Simulation summary

NbReSi4 [C2/m], (100) surface, 15.8 Å thick film
functional: DFT (PBE)
surface energy: 1.9 J/m2

K4ZnP2 [R-3m], (11-20) surface, 8.5 Å thick film
functional: DFT (PBE)
ionization potential: 2.8 eV

NaLiAl2O4 [C2/m], (010) surface, 7.1 Å thick film
functional: r2SCAN meta-GGA
computed smallest direct gap: 3.796 eV

TiMoN [I41md], (110) surface, 7.4 Å film
functional: r2SCAN meta-GGA
density of states within about 0.2 eV of the Fermi level: 0.738 states/eV per atom

Si5C3 [Pm]
functional: DFT (PBEsol)
lattice constant a: 5.734 Å
lattice constant b: 3.114 Å
lattice constant c: 5.913 Å

AuCu3 [R-3m], (11-20) surface, 8.1 Å thick film
functional: EAM (force field)
surface energy: 1.6 J/m2

trigonal tellurium, (0001) surface, 6.0 Å thick film
functional: PBEsol+D3
ionization potential: 5.7 eV
experiment: Te (P3121): ionisation energy 4.9 eV (sum of gap and electron affinity)

Cd2ZnSTe2 [Imm2]
functional: PBE0@PBE
computed band gap: 2.1 eV

PdNiSi [Amm2], (010) surface, 22.5 Å thick film
functional: r2SCAN meta-GGA
remark: doubtful: it includes the strain energy of another functional's geometry
surface energy: 1.6 J/m2

wurtzite HgTe [P63mc], (10-10) surface, 8.0 Å film
functional: DFT (PBEsol)
electron affinity: 4.2 eV
experiment: HgTe (F-43m): electron affinity 5.5 eV

CdI2-type platinum diselenide, ultrathin sheet, N = 3 layers
functional: r2SCAN+rVV10
work function: 4.9 eV

3C-silicon carbide [F-43m], (110) surface, slab thickness 4.6 Å, H-passivated
functional: HSE06@PBE
computed smallest direct gap: 3.866 eV
experiment: bulk SiC (cubic, F-43m): smallest direct gap 6.0 eV (300 K)

α-tin monoxide [P4/nmm]
functional: SevenNet-0 (machine-learned potential)
remark: doubtful: it includes the strain energy of another functional's geometry
formation energy: -1.3 eV/atom
experiment: formation enthalpy -285.8 kJ/mol (romarchite)

KNaSe [F-43m], (110) surface, 10.3 Å thick film
functional: HSE06@PBE
computed band gap: 2.7 eV

WTiO4 [P-421m]
functional: DFT (PBE)
volume: 11 Å³/atom

VSSe [P3m1], ultrathin sheet, N = 3 layers
functional: PBE+D3(BJ)
remark: doubtful
work function: 4.9 eV

Heusler TiFe2Sn, Nb_Ti center, 25% Nb-doped
functional: DFT (PBEsol)
remark: doubtful
net spin moment of the cell: 0.972 μB

HgZnSeTe [R3m], In_Hg center, 1 in every 7 substituted
functional: DFT (PBEsol)
remark: doubtful
substitution energy: -0.2 eV

BiSb3Se2Te4, ultrathin sheet
functional: HSE06@PBE
electron affinity: 4.1 eV

WMnAs [P4/nmm], (100) surface, 5.7 Å thick film
functional: DFT (PBE)
remark: doubtful
work function: 4.7 eV

Fe4Co [I4/mmm]
functional: WC
density of states within about 0.2 eV of the Fermi level: 0.782 states/eV per atom
spin polarisation near the Fermi level: 24.22 %
largest spin moment on one atom: 2.574 μB

SbGaSe2Te [R3m], ultrathin sheet, N = 2 layers
functional: PBEsol+D3
density of states at the Fermi level: 0.156 states/eV per atom

TiTaSi4 [Amm2], neutral Vac_Ti center, 30-atom simulation cell, with respect to the elemental phases
functional: DFT (PBEsol)
formation energy: 2.0 eV

YAuGe [P63mc], (11-20) surface, 8.9 Å thick film
functional: DFT (PBE)
surface energy: 1.2 J/m2